Computed values

Q: What does DFT-PBE give for Si substituting for N (SiN) (next to 6 Sc) in Sc3AlN4 (space group Pm-3m) (sublattice concentration 1/16)?
A: The substitution energy is 7.93 eV.

Q: What does DFT-PBEsol give for P substituting for S (PS) in WS2 (space group P63/mmc) (sublattice concentration 1/16) (remark: doubtful: it includes the strain energy of another functional's geometry)?
A: The substitution energy is 1.79 eV.

Task: estimate the SevenNet-l3i5 (machine-learned potential) result for Cl substituting for S (ClS) in KLuS2 (space group C2/m) (-1.5% (10-10) epitaxial strain, dopant fraction 1/18).
Answer: substitution energy -0.30 eV

Q: What does r2SCAN+SOC give for Zn substituting for Al (site 3 of 3) in InGaAl3As5 (space group R3m) (1 in 12) (remark: doubtful: it includes the strain energy of another functional's geometry)?
A: The substitution energy is 1.22 eV.

Q: What does PET-OMat-S (machine-learned potential) give for Ga substituting for Si (GaSi) (next to 2 Ge and 2 Si) in Si2CGe (space group Pmm2) (sublattice concentration 1/16)?
A: The substitution energy is 0.13 eV.

Q: What does DFT-PBE give for S substituting for Se (next to 2 Mo and 1 W) in NbW2MoSe8 (space group Pmm2) (1 in 16) (remark: doubtful: it includes the strain energy of another functional's geometry)?
A: The substitution energy is -0.32 eV.

Task: estimate the SCAN result for In substituting for Si (InSi) in GeSiC2 (space group R3m) (sublattice concentration 1/7) (remark: doubtful: it includes the strain energy of another functional's geometry).
Answer: substitution energy 2.00 eV

Task: estimate the rVV10 result for F substituting for S (FS) (site 3 of 3) in WMo3S3Te5 (space group P1) (sublattice concentration 1/6) (remark: doubtful: it relaxed to a cell whose proportions differ from the given one's by over 8%).
Answer: substitution energy -0.27 eV